Simulation summary

A (100) slab of alpha-V3S (terminated by 2 V, with V2S2 beneath) was studied in r2SCAN, where its electron work function equals 3.51 eV.

Within r2SCAN, the (101) surface of Zr2Cu2Si2AsP (P4mm) (ending in P over CuSi) is found to have an electron work function of 5.05 eV.

A (101) slab of orthorhombic MgZnRhO4 (Imma) (Mg-terminated, with Zn beneath) was studied in r2SCAN, where its electron work function equals 1.96 eV.

A (110) slab of FeSi-type PdGa (Ga-terminated, with PdGa beneath) was studied in r2SCAN, where its electron work function equals 4.71 eV.

Within r2SCAN, a (10-10) slab of hexagonal Li2IrSi3 (P63/mmc) (Li2Si-terminated, with 2 Si beneath) is found to have an electron work function of 3.80 eV.

A (001) slab of tetragonal Sc3MgRh2 (P4/mmm) (Mg-terminated, with Sc beneath) was studied in r2SCAN, where its electron work function equals 3.01 eV.

Within r2SCAN, the (01-12) surface of Ti2Ru3As2 (R3m) (ending in half a plane of Ru over As) is found to have an electron work function of 4.69 eV.

A (001) slab of tetragonal SrPd2Bi2 (P4/nmm) (Sr-terminated, with Bi beneath) was studied in r²SCAN+rVV10, where its electron work function equals 2.37 eV.

Within r2SCAN, a (0001) slab of trigonal Fe7Al2 (P-3m1) (terminated by a half-occupied layer of Fe, with Fe and Fe beneath) is found to have an electron work function of 3.99 eV.

The (110) surface of Mg2Pt (I4/mcm) (ending in 2 Mg over Mg) was studied in r2SCAN, where its electron work function equals 3.64 eV.

Within r2SCAN, a (111) slab of cubic Mg3GeN (Pm-3m) (terminated by a half-occupied layer of N, with Mg3Ge beneath) is found to have an electron work function of 4.26 eV.

Within r2SCAN, a (103) slab of anti-ThCr2Si2-type Gd2BiO2 (O-terminated, with Gd2Bi beneath) is found to have an electron work function of 3.32 eV.

A (10-10) slab of hexagonal erbium disilicide (Si-terminated, with Er beneath) was studied in r2SCAN, where its electron work function equals 4.59 eV.

A (110) slab of tetragonal Y4TaN5 (I4) (Y-terminated, with N beneath) was studied in r2SCAN, where its electron work function equals 2.09 eV.

Within r2SCAN, a (011) slab of orthorhombic Y4Ni3Al (Pmm2) (Y-terminated, with Y and Ni beneath) is found to have an electron work function of 3.00 eV.

The (10-11) surface of HfAuGa (P-6m2) (ending in Ga over Hf) was studied in r2SCAN, where its electron work function equals 4.27 eV.

Within r²SCAN+rVV10, the (01-11) surface of HgGeTe (P3m1) (ending in Te over HgGe) is found to have an electron work function of 4.39 eV.

Within r2SCAN, a (001) slab of orthorhombic Mn5Si (Cmmm) (terminated by 3 Mn, with Mn2Si beneath) is found to have an electron work function of 4.52 eV.

Within r2SCAN, the (001) surface of ScZr6In (P4/mmm) (ending in 2 Zr over ZrIn) is found to have an electron work function of 3.87 eV.

A (11-2) slab of monoclinic Ho2Al3Si2 (C2/m) (Si-terminated, with Ho2Al3 beneath) was studied in r2SCAN, where its electron work function equals 3.87 eV.

Within r2SCAN, a (101) slab of tetragonal BaCe2FeS5 (I4/mcm) (terminated by a half-occupied layer of S, with S, Ce and S beneath) is found to have an electron work function of 4.60 eV.

Within r2SCAN, the (110) surface of YAu (Cmcm) (ending in Au over Y) is found to have an electron work function of 3.82 eV.

Within r2SCAN, a (103) slab of tetragonal CaCo2As2 (I4/mmm) (Co-terminated, with As beneath) is found to have an electron work function of 4.03 eV.

Within r2SCAN, a (110) slab of orthorhombic CaAu (Cmcm) (Ca-terminated, with Au beneath) is found to have an electron work function of 2.51 eV.

Within r2SCAN, a (001) slab of tetragonal Sr2MgGa7 (P-4m2) (Sr-terminated, with Ga beneath) is found to have an electron work function of 2.36 eV.

The (100) surface of Sc3P2 (Pnma) (ending in Sc over P and Sc) was studied in r2SCAN, where its electron work function equals 3.46 eV.

Within r2SCAN, a (0001) slab of hexagonal ZnMoN2 (P63mc) (N-terminated, with Mo beneath) is found to have an electron work function of 7.05 eV.

Within r2SCAN, a (20-1) slab of monoclinic Sc4CN (P2/m) (Sc-terminated, with Sc, C and Sc beneath) is found to have an electron work function of 3.62 eV.

A (001) slab of tetragonal CaY2Cu3 (P4/mmm) (Ca-terminated, with Cu beneath) was studied in r2SCAN, where its electron work function equals 3.26 eV.

The (10-10) surface of AlTi4N3 (P63/mmc) (ending in AlTi2N2 over Ti4N2) was studied in r2SCAN, where its electron work function equals 4.14 eV.

Within r2SCAN, the (100) surface of CoNi3Si4 (P21/m) (ending in half a plane of Si over Si and CoNi) is found to have an electron work function of 4.70 eV.

Within r2SCAN, the (111) surface of La2Ag3Ga (Pmm2) (ending in AgGa over 2 La) is found to have an electron work function of 3.01 eV.